Calculated properties

With r2SCAN, we obtain for Ba2SrF6 (Immm) an average partial charge on barium by Bader partitioning of 1.71 e, an average partial charge on strontium by Bader partitioning of 1.73 e and an average partial charge on fluorine by Bader partitioning of -0.86 e.
With r2SCAN, we obtain for Y3Au4In2 (Amm2) an optical absorption per unit volume of a small spherical particle in water between 400 and 700 nm of 17 μm²/μm³ and an optical absorption per unit volume of a small spherical particle in water between 700 and 1350 nm of 5.3 μm²/μm³.
Calculations on Li4Dy3HoTe8 (R-3m) with r2SCAN+rVV10 yield an effective mass of holes in the a–b plane of 0.87 m₀ and a c-axis hole mass m_h,c of 0.34 m₀.
With r2SCAN, we obtain for Ba2Ag8Se7 (Pmn2_1) an electron effective mass m* of 0.33 m₀.
With r2SCAN+rVV10, we obtain for C10H16CuIN4S2 (C2/c) a C 2p PDOS per atom integrated over occupied states of 2.7, a centre of gravity of the occupied C 2p states with respect to the top of the valence band of -6.47 eV, a S 3p PDOS per atom integrated over occupied states of 4.5, a centre of gravity of the occupied S 3p states with respect to the top of the valence band of -2.96 eV, an I 5p PDOS per atom integrated over occupied states of 5.6 and a centre of gravity of the occupied I 5p states with respect to the top of the valence band of -1.72 eV.
Calculations on SbN2Se2 (C2/m) with r2SCAN+rVV10 yield an optical absorption per unit volume of a small spherical particle in water between 400 and 700 nm of 4.9 μm²/μm³ and an optical absorption per unit volume of a small spherical particle in water between 700 and 1350 nm of 3.4 μm²/μm³.
With HSE06, we obtain for CuAlTeO6 (P4_2nm) a calculated direct band gap of 2.34 eV and a calculated band gap including spin-orbit coupling of 2.20 eV.
With r2SCAN, we obtain for Mg2Ta2FeCoIr2 (P-4m2) an absorptive part of the interband relative permittivity at 0.5 eV of 42, an absorptive part of the interband relative permittivity at 0.75 eV of 36, an absorptive part of the interband relative permittivity at 1 eV of 25, an absorptive part of the interband relative permittivity at 1.25 eV of 18, an absorptive part of the interband relative permittivity at 1.5 eV of 17 and an absorptive part of the interband relative permittivity at 2 eV of 18.
Calculations on Sc3Mg7 (C2/m) with r2SCAN yield an unscreened Drude plasma frequency ħω_p of 3.28 eV, a lowest of the three principal unscreened plasma energies of 2.87 eV, a lowest plasmon energy ħω_pl of 11.58 eV, a plasmonic quality factor −ε_1/ε_2 at 633 nm of 0.42, a solar-weighted absorptance of an optically thick sample of 36 % and a visible light transmittance of a 10 nm film of 27 %.
With r2SCAN+rVV10, we obtain for HgCdTe2 (R3m) an incompressibility of 43 GPa.
With r2SCAN, we obtain for MgPd3Ga2 (P4/mmm) an average partial charge on magnesium by Bader partitioning of 1.59 e, an average partial charge on palladium by Bader partitioning of -0.91 e and an average partial charge on gallium by Bader partitioning of 0.58 e.
With r2SCAN, we obtain for La3Rh2Ir7 (R-3m) a L* value of 84, a CIELAB a* (+ red, − green) of 0.00, a color parameter b* of 4 and a chroma in the CIE L*a*b* colour space of 4.
Calculations on NaTlMoBr6 (P-31c) with HSE06 yield a magnitude of the largest Mo magnetic moment within atomic spheres of 2.11 μ_B and a magnitude of the largest Tl magnetic moment within atomic spheres of 0.20 μ_B.
Calculations on Ta2PtAl3 (R-3m) with r2SCAN yield a shear modulus G of 126 GPa, an E-modulus of 312 GPa, a Poisson's ratio ν of 0.23, a density of 11.4 g cm⁻³, a bulk modulus under hydrostatic loading of 193 GPa and a universal elastic anisotropy index of 0.03.
Calculations on C15H12N4S (P-1) with r2SCAN+rVV10 yield a m_e* at 4° from [10−1] of 4.5 m₀ and a m_e* at 4° from [101] of 7.2 m₀.
Calculations on PuBO3 (P21/m) with r2SCAN yield a B–O nearest-neighbor distance of 1.37 angstrom and a Pu–O nearest-neighbor distance of 2.35 angstrom.
With r2SCAN, we obtain for ScPtAu2 (P4mm) a λ_dip (reflectance) of 690 nm and a reflectance R(λ_dip) of 41 %.
With r2SCAN+rVV10, we obtain for SrMgSn2Se4 (P2/m) a volume of 26.6 Å3/atom.
Calculations on Mg5I2O12 (P1) with r2SCAN yield a density-of-states mass of conduction electrons of 0.57 m₀, a conduction-band effective DOS at 300 K of 1.1e+19 per cm³, a gap to the next-higher conduction band of 0.82 eV, a m_h* of 25 m₀, a DOS effective mass m*_DOS (holes) of 23 m₀ and a N_v at 300 K of 2.7e+21 per cm³.
With r2SCAN+U+rVV10, we obtain for Sr3MnBr8 (C222) a volume of 37.1 Å3/atom.
With r2SCAN+rVV10, we obtain for HfNbTe4 (P-3m1) a heat of formation of -0.72 eV per atom.
Calculations on Tl4SrZn3F12 (Im-3m) with r2SCAN yield an E_above_hull of 38 meV per atom, an E_coh per atom of 3.80 eV per atom, a density of 7.13 g cm⁻³ and an energy of formation including the spin-orbit interaction of -2.509 eV per atom.
With r2SCAN, we obtain for Sr2Ag4AlSn3 (P-4m2) a density of states at the Fermi energy of 0.41 per eV per atom.
Calculations on La2MgNi4Sb3 (P-4m2) with r2SCAN yield an optical dielectric constant (real part, 633 nm) of 4.5 and a dielectric loss factor ε″ at 633 nm wavelength of 15.